Calculated properties

tetragonal ordered Mg₀.₂Zn₀.₈O (100) (I-4, no. 82), 14.4 Å slab by DFT-r2SCAN => ionization energy 6.18 eV
tetragonal RhTaO₄ (110) (I4₁md, no. 109), 9.5 Å slab by BLYP => ionization energy 6.34 eV
InGa₂Se₃, sheet by DFT-PBE => ionization energy 5.61 eV
orthorhombic Cs₂S₃ (100) (Cmc2₁, no. 36), 15.7 Å slab by vdW-DF-C09 => ionization energy 3.82 eV
BaFe2P2O8 (P-1), (100) surface, 8.1 Å film by DFT-PBE => ionization energy 4.59 eV
α-quartz SiO2 (P3221), (0001) surface, 5.5 Å film by PBE+D3(BJ) => ionization energy 8.51 eV; vs measured: SiO2 (amorphous): ionisation energy = 9.4 eV
monoclinic ordered In₀.₇₅Ga₀.₂₅Se (Pm, no. 6), sheet, 1L nanosheet by PBE+D3 (remark: doubtful) => ionization energy 5.91 eV
3R-MoSe₂, sheet, 3L by HSE06@PBE (remark: doubtful) => ionization energy 4.98 eV